With PBEsol, we obtain for Mn replacing vanadium in vanadium indium aluminum oxide VIn2AlO6 [No. 146] (1-in-4 replacement) a substitutional energy of 1.4 eV.
Calculations on Ru replacing Ti in 1T-titanium(IV) sulfide (1-in-9 replacement) with rVV10 yield a substitutional energy of 3.4 eV.
With N12, we obtain for Br replacing Se (site 1 of 2) in Pb7S2Se3Te2 [No. 2] (1-in-6 replacement) (remark: doubtful: it includes the strain energy of another functional's geometry) a substitutional energy of 0.0 eV.
Calculations on In substituting for Zn (site 4 of 5) in Mg3Zn5S5Se3 [Pm] (1 in 10) with MACE-MPA-0+D3(BJ) (machine-learned potential) yield a substitutional energy of 0.5 eV.
Calculations on Ga substituting for Ta (site 3 of 3) in TaSe2 [P-6m2] (1 in 12) with r2SCAN (remark: doubtful: it includes the strain energy of another functional's geometry) yield a substitutional energy of 2.7 eV.
Calculations on Re replacing Li in lithium niobite (LiNbO2) (1-in-8 replacement) with HSE06 yield a substitutional energy of 9.1 eV.
Calculations on In substituting for Tl in TlPO4 [Cmcm] (1 in 6) with SevenNet-l3i5 (machine-learned potential) yield a substitutional energy of -2.5 eV.
Calculations on Rb substituting for Ra (5-fold site) in Ra2CaBi2 [Cc] (1 in 12) with r2SCAN yield a substitutional energy of 1.7 eV.
With HSE06, we obtain for Lu replacing Y in yttrium scandium aluminum oxide Y2ScAlO6 [No. 14] (1-in-8 replacement) a substitutional energy of 0.2 eV.
Calculations on Fe replacing Cu in intermetallic Mg3Y3Cu2Zn [No. 157] (1-in-6 replacement) with HSE06 (remark: doubtful: it includes the strain energy of another functional's geometry) yield a substitutional energy of 2.4 eV.
Calculations on Hg replacing Zn in SnZnAsSb [No. 9] (1-in-8 replacement) with MS-PBEl (remark: doubtful: it includes the strain energy of another functional's geometry) yield a substitutional energy of 0.4 eV.
Calculations on Nb replacing Ti in TiAl3 (titanium trialuminide) [No. 12] (1-in-9 replacement) with PBEsol (remark: doubtful: it relaxed to a cell whose proportions differ from the given one's by over 8%) yield a substitutional energy of 0.2 eV.
With HSE06, we obtain for Rh replacing Ge (site 2 of 2) in GeS2 (germanium(IV) sulfide) [No. 43] (1-in-12 replacement) a substitutional energy of 1.6 eV.
With r2SCAN+rVV10, we obtain for Co replacing Zn (next to 10 Zn) in intermetallic MgNiZn11 [No. 2] (1-in-22 replacement) (remark: doubtful) a substitutional energy of -0.3 eV.
Calculations on Ta replacing Zn (site 2 of 8) in ZnS (zinc(II) sulfide) [No. 156] (1-in-24 replacement) with HSE06 yield a substitutional energy of 3.5 eV.
With r2SCAN+D3(BJ), we obtain for As substituting for S (next to 2 Mo and 1 V) in ZrMo2VS8 [Pmm2] (1 in 16) a substitutional energy of 1.9 eV.